We ran r2SCAN meta-GGA on Rb$_{2}$KCuO$_{2}$ (space group Pnnm) and found that its electrons per atom (filled shells, Rb 4p) is 5.9, its band centre from the valence band top (filled shells, Rb 4p) is -11.61 eV, its electrons per atom (filled shells, K 3p) is 5.9, its band centre from the valence band top (filled shells, K 3p) is -14.51 eV, its electrons per atom (filled shells, Cu 3d) is 9.5 and its band centre from the valence band top (filled shells, Cu 3d) is -1.69 eV.
When YbNiGa$_{4}$ (space group Cmcm) is calculated with r2SCAN meta-GGA, the electrons per atom (filled shells, Yb 5d) is 2.2, the band centre from the Fermi level (filled shells, Yb 5d) is -3.73 eV, the electrons per atom (filled shells, Yb 4f) is 13.7, the band centre from the Fermi level (filled shells, Yb 4f) is -0.46 eV, the electrons per atom (filled shells, Ni 3d) is 8.9 and the band centre from the Fermi level (filled shells, Ni 3d) is -2.34 eV.
When C$_{10}$H$_{10}$Br$_{2}$O$_{2}$ (space group Cc) is calculated with r2SCAN+rVV10, the electrons per atom (filled shells, Br 4p) is 5.0 and the band centre from the valence band top (filled shells, Br 4p) is -2.04 eV.
When Ba$_{2}$Cu$_{2}$SbP (space group P-6m2) is calculated with r2SCAN+rVV10, the electrons per atom (filled shells, Sb 5p) is 4.6, the band centre from the Fermi level (filled shells, Sb 5p) is -2.63 eV, the electrons per atom (filled shells, P 3p) is 4.7 and the band centre from the Fermi level (filled shells, P 3p) is -2.93 eV.
When CdBeS2 (space group P-4m2) is calculated with r2SCAN meta-GGA, the electrons per atom (filled shells, Cd 4d) is 10, the band centre from the valence band top (filled shells, Cd 4d) is -7.89 eV, the electrons per atom (filled shells, S 3p) is 4.9 and the band centre from the valence band top (filled shells, S 3p) is -2.60 eV.
We ran r2SCAN meta-GGA on Ti$_{3}$Ni$_{12}$Ga (space group P-6m2) and found that its electrons per atom (filled shells, Ga 4p) is 2.7 and its band centre from the Fermi level (filled shells, Ga 4p) is -4.29 eV.
We ran r2SCAN+rVV10 on Eu(NO$_{3}$)(OH)$_{2}$ (space group P2$_{1}$) and found that its electrons per atom (filled shells, Eu 5d) is 1.1, its band centre from the valence band top (filled shells, Eu 5d) is -3.19 eV, its electrons per atom (filled shells, Eu 4f) is 6.2, its band centre from the valence band top (filled shells, Eu 4f) is -0.81 eV, its electrons per atom (filled shells, N 2p) is 1.8 and its band centre from the valence band top (filled shells, N 2p) is -7.88 eV.
When CsAgGa$_{2}$Br$_{8}$ (space group P-3) is calculated with r2SCAN+rVV10, the electrons per atom (filled shells, Ga 4p) is 1.6, the electrons per atom (filled shells, Br 4p) is 5.4 and the band centre from the valence band top (filled shells, Br 4p) is -1.97 eV.